DFT results

Formula  System  Theory  Remark  Maximum total electron ionization cross section σ_max [Å²]  Electron kinetic energy at the ionisation cross-section peak (E_peak) [eV]
gaseous Ir(EtCp)(CO)  name: carbonyl(ethylcyclopentadienyl)iridium  binary-encounter-Bethe (BEB) theory on Hartree-Fock orbitals with an ωB97M-V threshold  not checked against measurements; Hartree-Fock's electronic state may differ from DFT's; a ground state's spin is unsure  23.8  78